Simulation summary

Ba2LaPaO6 in Fm-3m
functional: hybrid DFT (HSE06)
calculated band gap: 4.98 eV

CuAl2NbN4 in I-4
functional: r2SCANh
calculated band gap: 2.79 eV

ZnHfN2 in P3m1, start: r²SCAN
functional: GW (G₀W₀@r2SCAN)
calculated band gap: 3.39 eV

ScAsO4 in I41/a
functional: DFT (PBE)
calculated band gap: 3.38 eV